Calculated properties

Within PBEsol+DMFT, TaNb3N4 (Cmm2) is found to have a largest screened d-shell local moment in the paramagnetic phase of 0.045 Bohr magnetons and a max. d-shell μ_inst of 1.569 Bohr magnetons.
Within PBEsol+DMFT, La2InFeO6 (R-3) (remark: not the ground state) is found to have a largest screened d-shell local moment in the paramagnetic phase of 4.688 Bohr magnetons and a max. d-shell μ_inst of 4.717 Bohr magnetons.
TiNb2C2 (Immm) was studied in PBEsol+DMFT, where its largest screened d-shell local moment in the paramagnetic phase equals 0.094 Bohr magnetons, its max. d-shell μ_inst equals 1.679 Bohr magnetons and its mass enhancement m*/m equals 1.099.
Within PBEsol+DMFT, ZrRuCu2 (P4/mmm) is found to have a largest screened d-shell local moment in the paramagnetic phase of 0.000 Bohr magnetons, a max. d-shell μ_inst of 1.436 Bohr magnetons and a mass enhancement m*/m of 1.022.
Within PBEsol+DMFT, CaRhSi (P4/nmm) is found to have a largest screened d-shell local moment in the paramagnetic phase of 0.036 Bohr magnetons, a max. d-shell μ_inst of 1.134 Bohr magnetons and a mass enhancement m*/m of 1.024.
Within PBEsol+DMFT, Hf2ZrVN4 (P3m1) (on the lattice of Hf2ZrTaN4) is found to have a largest screened d-shell local moment in the paramagnetic phase of 0.689 Bohr magnetons, a max. d-shell μ_inst of 1.855 Bohr magnetons and a mass enhancement m*/m of 1.387.
LaRhBiO6 (P312) was studied in PBEsol+DMFT, where its largest screened d-shell local moment in the paramagnetic phase equals 0.695 Bohr magnetons, its max. d-shell μ_inst equals 1.432 Bohr magnetons and its mass enhancement m*/m equals 2.065.
Within PBEsol+DMFT, Ti2S (P-3m1) (on the lattice of Hf2S) is found to have a largest screened d-shell local moment in the paramagnetic phase of 0.133 Bohr magnetons, a max. d-shell μ_inst of 1.653 Bohr magnetons and a mass enhancement m*/m of 1.275.